Simulation summary

Crystal & Space group & Functional & Result \\
\hline
SrSc4Si5O17 & P21/m & r²SCAN shifted to the HSE06 gap & refractive index at long wavelengths 1.74; electronic permittivity 3.02; refractive index at 589 nm 1.76; birefringence at long wavelengths 0.031; birefringence at 589 nm 0.033; Abbe number 58 \\
CaBi$_2$NiO$_6$ & P2$_1$/c & r²SCAN+U & energy of formation -1.56 eV per atom \\